Computed values

compound & space group & case & method & remark & result & observed \\
\hline
ThSbTe & P4/nmm & - & r2SCAN+rVV10 & - & computed band-gap energy 0.00 eV & - \\
LuScO3 & Ibca & - & r2SCAN+rVV10 & - & crystallographic density D$_{x}$ 6.96 g/cm^3; signed distance to the hull of all other phases (positive above) 15 meV per atom; cohesion energy 7.37 eV per atom & - \\
(20$\bar{2}$3)-oriented Ta$_{5}$N$_{6}$ surface & P6$_{3}$/mcm, no. 193 & - & r²SCAN & - & surface energy per unit area 2.31 J m⁻² & - \\
Zr2CoNi & Fm-3m & (331) surface & r²SCAN & - & E$_{vac}$ − E$_{F}$ 3.56 eV & - \\
Mg2SiO4 & Fd-3m & - & r²SCAN & - & crystallographic density D$_{x}$ 3.57 g/cm^3; signed distance to the hull of all other phases (positive above) 55 meV per atom; cohesion energy 5.80 eV per atom & density 3.55 g/cm³ (γ spinel, 298 K, magnesium end-member) \\
YZr$_{3}$N$_{4}$ & C2/m, no. 12 & - & r²SCAN & - & modulus of rigidity 159 GPa; E 389 GPa & - \\
Bi4Mn3ScO12 & C2 & - & r²SCAN & - & bulk elastic modulus 99 GPa & - \\
Co$_{3}$Ga$_{6}$Al$_{18}$F & P$\bar{6}$, no. 174 & no spin & r²SCAN & - & enthalpy of formation -0.20 eV per atom & - \\
bismuth cobaltite (BiCoO$_{3}$) & Pnma, no. 62 & (100) facet, on: cation & r2SCAN+U & with the H2O split & H$_{2}$O adsorption energy at a metal or metalloid cation site -1.09 eV; H$_{2}$O adsorption energy minus NH$_{3}$ adsorption energy on a metal/metalloid cation -0.23 eV & - \\
(301)-oriented Na$_{2}$CdSnS$_{4}$ surface & I$\bar{4}$, no. 82 & - & r²SCAN & - & surface energy per unit area 0.44 J m⁻² & - \\
Y$_{10}$Ga$_{3}$Si$_{3}$ & P$\bar{6}$2m, no. 189 & - & r2SCAN+rVV10 & - & net magnetic moment μ 0.02 Bohr magnetons per atom & - \\
ordered Zr$_{0.25}$Ti$_{0.75}$N & Cmmm, no. 65 & - & r²SCAN & - & modulus of rigidity 182 GPa; E 449 GPa & - \\
hafnium digermanide (HfGe$_{2}$) & Cmcm, no. 63 & - & r²SCAN & - & modulus of rigidity 74 GPa; E 185 GPa & - \\
Ca$_{3}$Pt$_{2}$Zn$_{2}$P$_{4}$ & P$\bar{3}$m1, no. 164 & - & r²SCAN & - & computed band-gap energy 0.00 eV & - \\
V6Ni16Si7 & Fm-3m & - & r²SCAN & - & bulk elastic modulus 202 GPa & - \\
BaAg$_{2}$O$_{2}$ & I4$_{1}$/amd, no. 141 & - & r2SCANh & - & enthalpy of formation -1.27 eV per atom & - \\